First-principles data

PBEsol predicts that ordered Ga0.75Al0.25Sb0.5As0.5 (space group #38) has a formation energy of -0.20 eV atom⁻¹.
PET-OMat-S (machine-learned potential) predicts that La4YIn5 (space group P4/mmm) has a formation energy of -0.52 eV atom⁻¹.
PBEsol predicts that Ag2IrCu21 (space group P2/m) has a formation energy of 0.06 eV atom⁻¹.
PBEsol gives Hf2Ir3Mg (space group #123) a formation energy of -0.77 eV atom⁻¹.